MnRhSi (Pnma, orthorhombic) was studied in r2SCAN, where its intermediate-to-maximum principal plasma frequency ratio equals 0.89, its solar absorption efficiency of a flat surface equals 48 %, its T_vis (daylight, 10 nm thick film) equals 23 %, its Q_LSP (−ε′/ε″) at 633 nm equals 0.00, its R at 633 nm equals 53 % and its polarised reflectance contrast ΔR at 633 nm equals 7 points.

Within r2SCAN, the La4MgTi3O12 (1-12) surface (P-1, triclinic) is found to have a γ_surf of 1.23 J/m2.

Within r2SCAN, without spin-orbit coupling, over all directions, apatite Ca5(PO4)3F is found to have a m_e* of 0.55 mₑ.

Within r2SCAN, LiRhHfO4 (Imma, orthorhombic) is found to have a lattice contribution to the thermal conductivity along a at 300 K (Boltzmann transport, r2SCAN functional) of 14.87 W m⁻¹ K⁻¹, a BTE-calculated b-direction phonon thermal conductivity κ_ph at 300 K in r2SCAN of 14.49 W m⁻¹ K⁻¹, a phonon thermal conductivity along the c axis at 300 K from r2SCAN Boltzmann transport calculations of 7.76 W m⁻¹ K⁻¹, a phonon mean free path at 50% cumulative lattice thermal conductivity at 300 K (BTE, r2SCAN) of 55.2 nm, a r2SCAN-BTE orientationally averaged lattice thermal conductivity at 300 K in the isotopically pure limit of 12.42 W m⁻¹ K⁻¹ and a fractional four-phonon contribution to the inverse lifetime of heat-carrying phonons at 300 K from Boltzmann transport theory at the r2SCAN level of 13.1 %.